Simulation summary

compound	space group	system	experiment	functional	remark	result
ScZrRuPt	F$\bar{4}$3m, #216	-	-	RPA@r2SCAN	-	formation energy -0.86 eV/atom
B20 MnSi	P213	+2.25% biaxial strain in the (001) plane	unstrained MnSi (P213): density = 5.9 g/cm³ (288 K)	r2SCAN	-	density 5.643 g/cm³; mean distance to the nearest neighbour 2.341 Å; shortest distance from Si to its first shell of neighbours 2.341 Å; longest distance from Si to its first shell of neighbours 2.877 Å; strain normal to the (001) plane -1.191 %
TaRu$_{5}$	Amm2, #38	-	-	HSE06	-	density of states within about 0.4 eV of the Fermi level 0.764 states/eV per atom
KSe	Cmce, #64	-	-	B3LYP	-	calculated smallest direct gap 3.002 eV
K$_{2}$SrOsO$_{6}$	Fm$\bar{3}$m, #225	-	-	HSE06	doubtful	hole mass (harmonic mean over directions) 2.817 m_e
NaAgF$_{6}$	R$\bar{3}$, #148	+1% uniaxial strain parallel to [1$\bar{1}$00]	-	evGW@r2SCAN	-	calculated band gap 6.79 eV
Au2CuPS4	I-4	-	-	LDA	-	volume 18.7 Å³/atom
NaLi$_{2}$Au$_{3}$C$_{6}$	R32, #155	-	-	DD-RSH-CAM	-	calculated band gap 3.25 eV
Y$_{3}$GaAlSb$_{5}$	R3m, #160	-	-	MS0	-	hole mass (harmonic mean over directions) 0.128 m_e
Ag$_{2}$HgSnS$_{2}$TeSe	Cm, #8	-	-	PBEsol	-	formation energy -0.19 eV/atom
RbKNaBi	F-43m	-	-	LDA	-	bulk modulus 19 GPa
CdMg$_{3}$S$_{2}$Te$_{2}$	Pm, #6	-	-	HSE06	-	calculated smallest direct gap 1.865 eV
KMgSb	P4/nmm	-	-	LDA	doubtful: it includes the strain energy of another functional's geometry	formation energy -0.63 eV/atom
GaAl$_{2}$P$_{2}$As	P3m1, #156	(0001) biaxial strain, ε = +2.25%	-	M06-SX	-	calculated smallest direct gap 2.173 eV
Tl$_{2}$HgSiSe$_{4}$	I$\bar{4}$2m, #121	under biaxial strain of +3% in the (100) plane, other dimensions fixed	-	PBEsol	-	lowest optical phonon at the zone centre (negative if imaginary) 16.59 cm⁻¹
AlB$_{2}$N$_{3}$	Imm2, #44	at a pressure of 20 GPa	-	r2SCAN	-	longest distance from B to its first shell of neighbours 1.601 Å; change in volume -5.666 %
Na$_{3}$Ba$_{3}$AsSb$_{2}$	P$\bar{6}$2m, #189	-	-	MS1	-	mean electron effective mass 0.27 m_e
MgHfO$_{3}$	R$\bar{3}$, #148	-	-	r2SCAN+D3(BJ)	-	mean electronic relative permittivity 3.709; long-wavelength refractive index (mean over directions) 1.926; birefringence (extraordinary less ordinary index) -0.136
tetragonal BaPbO3	I4/mcm	+2% biaxial strain in the (100) plane, other dimensions held	-	MACE-MPA-0 (machine-learned potential)	without LO-TO splitting	highest zone-center phonon frequency 570 cm-1
HgZn2Te3	P3m1	-	-	M11-L	-	mean electron effective mass 0.15 m_e
PtAg	P-3m1	-	-	r2SCAN+SOC	-	density of states within about 0.2 eV of the Fermi level 0.567 states/eV per atom; mean Fermi velocity 5.779 10⁵ m/s
ZrTaNb$_{2}$N$_{4}$	P3m1, #156	-	-	PBEsol	-	lowest optical phonon at the zone centre (negative if imaginary) 100.7 cm⁻¹; resistivity from phonons at 300 K (in the basal plane) 17.64 μΩ cm; resistivity from phonons at 300 K (along c) 66.93 μΩ cm; electron-phonon coupling constant λ 0.198; electrons' mean free path at 300 K 12.67 nm
In$_{2}$B$_{2}$PSbAs$_{2}$	Pm, #6	-	-	HSE06	doubtful: it relaxed to a cell whose proportions differ from the given one's by over 8%	formation energy 0.18 eV/atom
CdHgS$_{2}$	R3m, #160	at a pressure of 4.5 GPa	-	r2SCAN+D3(BJ)-ATM	-	volume 23.9 Å³/atom
CdSnZn$_{2}$Te$_{4}$	I$\bar{4}$, #82	-	-	r2SCAN-L	doubtful: it includes the strain energy of another functional's geometry	formation energy -0.36 eV/atom
Ca2CuO4	I4/mmm	-	-	MACE-MPA-0 (machine-learned potential)	-	lowest optical phonon at the zone centre (negative if imaginary) 103.2 cm⁻¹
Sr$_{2}$HgI$_{4}$	R$\bar{3}$m, #166	-	-	rVV10	-	formation energy -1.72 eV/atom
CsKLi2O2	Cm	-	-	HSE06	-	mean distance from the Li site to its 3 nearest neighbours 1.905 Å
H5NCl2	Imm2	at 2 GPa	-	r2SCAN+D3(BJ)	-	volume 12.4 Å³/atom
K$_{3}$HF$_{2}$	P$\bar{3}$m1, #164	-	-	PBEsol	-	lowest optical phonon at the zone centre (negative if imaginary) 81.24 cm⁻¹
Y$_{3}$AlAs$_{4}$	R3m, #160	-	-	SevenNet-0 (machine-learned potential)	-	shear modulus (Hill average) 12.38 GPa; Young's modulus (Hill average) 34.43 GPa; elastic constant C11 71.05 GPa; elastic constant C12 39.59 GPa; elastic constant C13 41.55 GPa; elastic constant C33 84.27 GPa
SrIrCoSi$_{2}$	I$\bar{4}$m2, #119	-	-	PBEsol	-	lowest optical phonon at the zone centre (negative if imaginary) 141.5 cm⁻¹; resistivity from phonons at 300 K (in the basal plane) 22.84 μΩ cm; resistivity from phonons at 300 K (along c) 12.01 μΩ cm; electron-phonon coupling constant λ 0.226; electrons' mean free path at 300 K 11.76 nm